- GaSc2N3 (I4/mmm): AM05 calculated energy band gap 0.32 eV
- Ga5As4Sb (R3m), +2.4% uniaxial strain along [0001]: LDA calculated energy band gap 0.00 eV